Within r2SCAN, MgAl2O4 (Fd-3m) (spinel structure, in shear on (111) along [11-2], other stresses relaxed) is found to have a Mg-O bond length (most elongated bond of this type) under a shear strain of 17.5% of 1.973 Å, a Mg-O bond length (most elongated bond of this type) under a shear strain of 21% of 1.983 Å, a Mg-O bond length (most elongated bond of this type) under a shear strain of 24.5% of 1.997 Å, a Mg-O bond length (most elongated bond of this type) under a shear strain of 28% of 2.015 Å and a Mg-O bond length (most elongated bond of this type) under a shear strain of 31.5% of 2.041 Å.